{"compound": "MgCoO2", "space_group": "Pmn21", "method": "PBE0", "remark": "not the ground state", "net magnetic moment [μB per atom]": 0.75}
{"compound": "EuO", "space_group": "Fm-3m", "measured": "saturation moment per atom = 3.4 μB (NaCl type, 0 K)", "method": "PBE+D4+U", "net magnetic moment [μB per atom]": 3.50}